DFT results

At the r2SCAN level, the (100) surface of NaAgN2O4 [Fdd2] (7.7 Å film) shows an electron affinity of 3.40 eV.

According to r2SCAN, CdHg3S2Te2(11-20) surface [#160] (6.6-Å-thick slab) has a mean distance to the nearest neighbour of 2.619 Å, a distance between the film's outermost nuclei of 5.175 Å and a shortest distance between two atoms of 2.473 Å.

According to HSE06, MnS4Ti2 [#12] (remark: doubtful) has a net moment of 0.43 μB/atom.

According to HSE06, AgLaOSe(100) surface [#129] (10.2-Å-thick slab) has a calculated smallest direct gap of 1.621 eV.

According to PBEsol, a (100) slab of AlNiRhY2 (thickness: approx. 8 Å, indexing: ordered cell, substitution: Zn for outermost Al) has a work function of 3.50 eV.

According to PET-OMat-S (machine-learned potential), Br5Cs2ITh [#107] has a volume of 45.1 Å³/atom.

According to HSE06, Ir4Ru5(100) surface [#139] (12.1-Å-thick slab) has a density of states within about 0.2 eV of the Fermi level of 0.831 states/eV per atom.

According to HSE06, the V_Te^{0} defect in a sheet of InSiTe3 (30-atom supercell) has a calculated widest gap near the Fermi level of 1.478 eV and a calculated gap between filled and empty levels of 1.478 eV.

According to LDA, AgZn2AlS4 [I-42m] has a volume of 19.3 Å³/atom.

At the HSE06 level, a (001) slab of AuPtTi (thickness: approx. 8 Å, indexing: ordered cell, substitution: Zn for outermost Au) shows a calculated band gap of 0.00 eV.

At the r2SCAN level, CaPdP [Pmc21] shows a shear modulus (Hill average) of 44.97 GPa, a Young's modulus (Hill average) of 115.4 GPa, a Poisson's ratio (Hill average) of 0.283, a longitudinal speed of sound in a polycrystal of 5.476 km/s, a transverse speed of sound in a polycrystal of 3.011 km/s and an elastic Debye temperature of 369.3 K.

At the MACE-MPA-0 (machine-learned potential) level, InNiPdZn [#216] shows a volume of 15.2 Å³/atom.

According to r2SCAN, the (11-20) surface of LaRhCuZn [R3m] (4.3 Å film) has a surface energy of 1.25 J/m2.

At the PET-OMAD-S+D3(BJ) (machine-learned potential) level, the (100) surface of Hg5Se3Te2 [Imm2] (8.9 Å film) (remark: doubtful: the cells may differ in a second way, such as a distortion that only some of them made, so their differences needn't come from the stated change) shows a surface energy of 0.37 J/m2.

At the PBEsol level, In3MgY4 [#139] shows a density of states within about 0.2 eV of the Fermi level of 0.662 states/eV per atom, a shear modulus (Hill average) of 27.58 GPa, a Young's modulus (Hill average) of 71.80 GPa, an elastic constant C11 of 118.1 GPa, an elastic constant C12 of 8.02 GPa and an elastic constant C13 of 54.99 GPa.

According to r2SCAN, Ag2In(001) surface [#63] (12.0-Å-thick slab) has a work function of 4.28 eV.

According to GFN1-xTB (tight binding), the S_C defect (next to 4 Si) in ordered Ge0.5Si2.5C [#156] (substitution level 1/8) (remark: doubtful: the cell, or its vacuum, may be too small for this result) has a density of states within about 0.4 eV of the Fermi level of 0.092 states/eV per atom.

At the r2SCAN level, a neutral Pd-on-Ge antisite in Zr3Pd4Ge2Si2 [C2/m] (33-atom cell) shows a mean outward shift of the defect site's first shell of neighbours of 0.012 Å and a largest shift of a host atom of 0.185 Å.

According to r2SCAN, Fe5Si(101) surface [#123] (10.6-Å-thick slab) has a surface energy of 2.38 J/m2.

According to HSE06, O2Sb3Sr6(101) surface [#139] (14.6-Å-thick slab) has a density of states within about 0.2 eV of the Fermi level of 0.520 states/eV per atom.

At the r2SCAN level, Fe2MnNi3Pd3 [#155] shows a density of 9.446 g/cm³, a mean distance to the nearest neighbour of 2.455 Å, a lattice constant a of 7.168 Å, a lattice constant c of 7.847 Å, a mean distance from Fe to its 11 nearest neighbours of 2.601 Å and a mean distance from Mn to its 11 nearest neighbours of 2.639 Å.

At the r2SCAN level, the Sb_Mn defect in GeMnNa2O4 [#7] (substitution level 1/4) shows a substitution energy of 4.08 eV.

According to HSE06, the B_i^{0} defect in Ba6GaSb2 [#157] (27-atom simulation cell, with respect to the elemental phases) (remark: doubtful: it includes the strain energy of another functional's geometry) has a defect formation energy of 0.93 eV.

According to r²SCAN-L, CaO3SrY [#12] has a density of states within about 0.4 eV of the Fermi level of 0.206 states/eV per atom.